With hybrid DFT (HSE06), we obtain for In4O5(NO3)2 (C2/c) (carriers: electrons) a min[E<sub>CB2</sub>(k) − E<sub>CB1</sub>(k)] for k near the CBM (HSE06) of 1.71 eV, a minimum direct CB1–CB2 splitting near the CBM (HSE06, up to 5 eV) of 1.71 eV and a HSE06-calculated limited DOS effective mass of electrons of 0.51 mₑ. With hybrid DFT (HSE06), we obtain for tetragonal BaPbSe<sub>2</sub> (I4<sub>1</sub>/amd) (carriers: both) a min[E<sub>CB2</sub>(k) − E<sub>CB1</sub>(k)] for k near the CBM (HSE06) of 0.00 eV, a minimum direct CB1–CB2 splitting near the CBM (HSE06, up to 5 eV) of 0.00 eV, a m<sub>h</sub>* in the lightest direction (HSE06) of 0.34 mₑ, a largest eigenvalue of the HSE06 hole effective mass tensor of 1.36 mₑ, a valence-band DOS effective mass m<sub>d</sub>* from HSE06 of 1.46 mₑ and an assured DOS mass m<sub>d</sub>* for holes from HSE06 of 1.44 mₑ. With hybrid DFT (HSE06), we obtain for α-lanthanum disulfide (P2<sub>1</sub>/c) (carriers: electrons) a min[E<sub>CB2</sub>(k) − E<sub>CB1</sub>(k)] for k near the CBM (HSE06) of 1.55 eV, a minimum direct CB1–CB2 splitting near the CBM (HSE06, up to 5 eV) of 1.55 eV and a HSE06-calculated limited DOS effective mass of electrons of 0.40 mₑ. Calculations on rhombohedral LiSr<sub>6</sub>Al<sub>6</sub>SbO<sub>18</sub> (R-3) (carriers: electrons) with hybrid DFT (HSE06) yield a min[E<sub>CB2</sub>(k) − E<sub>CB1</sub>(k)] for k near the CBM (HSE06) of 2.06 eV and a minimum direct CB1–CB2 splitting near the CBM (HSE06, up to 5 eV) of 2.06 eV. With hybrid DFT (HSE06), we obtain for rhombohedral ZnSiCO (R3m) (remark: or more) a min[E<sub>CB2</sub>(k) − E<sub>CB1</sub>(k)] for k near the CBM (HSE06) of 3 eV. With hybrid DFT (HSE06), we obtain for wurtzite indium nitride (remark: or more) a min[E<sub>CB2</sub>(k) − E<sub>CB1</sub>(k)] for k near the CBM (HSE06) of 3 eV. With hybrid DFT (HSE06), we obtain for orthorhombic HgZn<sub>2</sub>SbI<sub>3</sub> (Pmm2) (carriers: both) a min[E<sub>CB2</sub>(k) − E<sub>CB1</sub>(k)] for k near the CBM (HSE06) of 1.07 eV, a minimum direct CB1–CB2 splitting near the CBM (HSE06, up to 5 eV) of 1.07 eV, a m<sub>h</sub>* in the lightest direction (HSE06) of 0.15 mₑ, a valence-band DOS effective mass m<sub>d</sub>* from HSE06 of 1.44 mₑ, an assured DOS mass m<sub>d</sub>* for holes from HSE06 of 1.44 mₑ and a HSE06 hole complexity factor of 6.8. With hybrid DFT (HSE06), we obtain for orthorhombic gallium oxyhydroxide (Pmn2<sub>1</sub>) (remark: or more) a min[E<sub>CB2</sub>(k) − E<sub>CB1</sub>(k)] for k near the CBM (HSE06) of 3 eV. With hybrid DFT (HSE06), we obtain for monoclinic Tl<sub>2</sub>CoMnO<sub>6</sub> (P2<sub>1</sub>/c) (carriers: electrons) (remark: without spin-orbit coupling) a min[E<sub>CB2</sub>(k) − E<sub>CB1</sub>(k)] for k near the CBM (HSE06) of 1.14 eV and a minimum direct CB1–CB2 splitting near the CBM (HSE06, up to 5 eV) of 1.14 eV. With hybrid DFT (HSE06), we obtain for cubic zinc oxide (F-43m) (remark: or more) a min[E<sub>CB2</sub>(k) − E<sub>CB1</sub>(k)] for k near the CBM (HSE06) of 3 eV and a minimum direct CB1–CB2 splitting near the CBM (HSE06, up to 5 eV) of 5.00 eV. Calculations on GaSiSe (R-3m) (carriers: electrons) with hybrid DFT (HSE06) yield a min[E<sub>CB2</sub>(k) − E<sub>CB1</sub>(k)] for k near the CBM (HSE06) of 0.47 eV and a minimum direct CB1–CB2 splitting near the CBM (HSE06, up to 5 eV) of 0.47 eV. With hybrid DFT (HSE06), we obtain for rhombohedral Tl<sub>4</sub>CaO<sub>3</sub> (R-3m) (carriers: both) a min[E<sub>CB2</sub>(k) − E<sub>CB1</sub>(k)] for k near the CBM (HSE06) of 0.91 eV, a minimum direct CB1–CB2 splitting near the CBM (HSE06, up to 5 eV) of 0.91 eV, a m<sub>h</sub>* in the lightest direction (HSE06) of 0.50 mₑ, a largest eigenvalue of the HSE06 hole effective mass tensor of 1.29 mₑ, a valence-band DOS effective mass m<sub>d</sub>* from HSE06 of 2.80 mₑ and an assured DOS mass m<sub>d</sub>* for holes from HSE06 of 2.80 mₑ. Calculations on trigonal Mg<sub>2</sub>HgTe<sub>3</sub> (P3m1) (carriers: both) with hybrid DFT (HSE06) yield a min[E<sub>CB2</sub>(k) − E<sub>CB1</sub>(k)] for k near the CBM (HSE06) of 1.6 eV, a minimum direct CB1–CB2 splitting near the CBM (HSE06, up to 5 eV) of 1.60 eV, a m<sub>h</sub>* in the lightest direction (HSE06) of 0.20 mₑ, a largest eigenvalue of the HSE06 hole effective mass tensor of 18.27 mₑ, a valence-band DOS effective mass m<sub>d</sub>* from HSE06 of 0.57 mₑ and an assured DOS mass m<sub>d</sub>* for holes from HSE06 of 0.57 mₑ. Calculations on monoclinic Zn<sub>4</sub>InO<sub>5</sub>(NO<sub>3</sub>) (P2<sub>1</sub>) (carriers: electrons) with hybrid DFT (HSE06) yield a min[E<sub>CB2</sub>(k) − E<sub>CB1</sub>(k)] for k near the CBM (HSE06) of 1.6 eV, a minimum direct CB1–CB2 splitting near the CBM (HSE06, up to 5 eV) of 1.60 eV and a HSE06-calculated limited DOS effective mass of electrons of 0.36 mₑ. With hybrid DFT (HSE06), we obtain for tetragonal SrPbSe<sub>2</sub> (I4<sub>1</sub>/amd) (carriers: both) a min[E<sub>CB2</sub>(k) − E<sub>CB1</sub>(k)] for k near the CBM (HSE06) of 0.00 eV, a minimum direct CB1–CB2 splitting near the CBM (HSE06, up to 5 eV) of 0.00 eV, a m<sub>h</sub>* in the lightest direction (HSE06) of 0.19 mₑ, a largest eigenvalue of the HSE06 hole effective mass tensor of 4.76 mₑ, a valence-band DOS effective mass m<sub>d</sub>* from HSE06 of 1.61 mₑ and an assured DOS mass m<sub>d</sub>* for holes from HSE06 of 1.61 mₑ. With hybrid DFT (HSE06), we obtain for hexagonal CsAgTe (P6<sub>3</sub>/mmc) (carriers: both) a min[E<sub>CB2</sub>(k) − E<sub>CB1</sub>(k)] for k near the CBM (HSE06) of 0.60 eV, a minimum direct CB1–CB2 splitting near the CBM (HSE06, up to 5 eV) of 0.60 eV, a m<sub>h</sub>* in the lightest direction (HSE06) of 0.16 mₑ, a largest eigenvalue of the HSE06 hole effective mass tensor of 3.48 mₑ, a valence-band DOS effective mass m<sub>d</sub>* from HSE06 of 0.39 mₑ and an assured DOS mass m<sub>d</sub>* for holes from HSE06 of 0.39 mₑ. Calculations on tetragonal Ag<sub>2</sub>ZnSiO<sub>4</sub> (I-4) with hybrid DFT (HSE06) yield a min[E<sub>CB2</sub>(k) − E<sub>CB1</sub>(k)] for k near the CBM (HSE06) of 4.91 eV.